Calculated properties

Task: estimate the DFT-HSE06 result for BaV2PdO8 [P-3] (+2% biaxial strain in the (11-20) plane, other dimensions held).
Answer: theoretical Eg (direct) 3.420 eV

Task: estimate the MS1 result for beryllium telluride (BeTe) [P4_2/mnm].
Answer: volume 24 Å^3/atom

Task: estimate the PBEsol+D4 result for Mg3HgS4 [P-43m] (+3% biaxial strain in the (110) plane).
Answer: volume 23 Å^3/atom

Q: What does DFT-r2SCAN give for Ca4AlGa3O10 [Fmm2]?
A: The electron effective mass is 0.35 m_e.